Computed values

Crystal  Space group  Case  Functional  Result
AgO2Pd  Pmmm, No. 47  biaxially strained by +2% in the (001) plane  BEEF-vdW  near-Fermi-level density of states (DOS, window half-width ≈ 0.2 eV) 0.458 states/eV per atom; average electron speed at the Fermi level 3.081 10⁵ m/s; E(ε) − E(0) 4.364 meV/atom; average in-plane stress (tensile positive) 2.620 GPa
SbSc2Se  P-6m2, No. 187  -  DFT-HSE06  near-Fermi-level density of states (DOS, window half-width ≈ 0.2 eV) 0.361 states/eV per atom; average electron speed at the Fermi level 5.356 10⁵ m/s